Computed values

wurtzite AlN (P63mc), interstitial Pd by r2SCAN (remark: with the framework broken) => binding energy of one added Pd atom -6.43 eV
tetragonal ZrAl2Si(112) surface (I-4m2, tetragonal) by r2SCAN => work function 4.1 eV
PrCr2Si2C (P4/mmm) by r2SCAN+rVV10 => density 5.94 g/cm³, energy above competing phases 15 meV/atom, states at Fermi level 0.43 per eV per atom
tetragonal La2SbTe3 (P4/nmm, tetragonal) by r2SCAN+rVV10 => shear modulus 31 GPa, Young's modulus 78 GPa
A15 Nb3Os (Pm-3n), (110) surface by PBEsol => work function 4.0 eV
orthorhombic ordered TiGe1.5Si0.5 (Pmma, orthorhombic), phosphorus dissolved at low concentration by r2SCAN => heat of solution of P -0.23 eV, heat of solution of P at saturation 1.07 eV, change of volume by one atom of P 0.6 Å³
triclinic Zn2V2O7 (P-1, triclinic) by r2SCAN => magnetic moment 0.0 μB per atom
Mn2Fe3Al4 (I4/mmm) by r2SCAN => magnetic moment 0.2 μB per atom
rhombohedral RbNdS2 (R-3m, rhombohedral), neutral Va_S, S-rich limit by r2SCAN+rVV10 => formation energy 5.1 eV
orthorhombic NaFeF3 (Pnma, orthorhombic) by r2SCAN+U => magnetic moment 0.0 μB per atom
monoclinic BiS2 (C2/m, monoclinic), Pb_Bi by the study of a defect (r2SCAN+rVV10, against HSE06's band edges) => defect's formation energy in mid-gap, under the growth that favours it 0.05 eV
monoclinic GeSiSe3(100) surface (P21/c, monoclinic) by HSE06, as a correction to r2SCAN+rVV10 => ionisation energy by HSE06 4.91 eV, electron affinity by HSE06 at the most stable face 3.40 eV
GdPt2Sn (P63/mmc) by r2SCAN => density 13.50 g/cm³, energy above competing phases -18 meV/atom, cohesive energy 5.69 eV/atom, states at Fermi level 0.45 per eV per atom
TmNiGa4 (Cmcm) by r2SCAN => formation energy -0.6 eV per atom
monoclinic Hf2S(001) surface (C2/m, monoclinic) by r2SCAN => adsorption energy of whole H2O in r2SCAN -0.82 eV
spinel CdAl2O4 by evGW0 => computed band gap 5.7 eV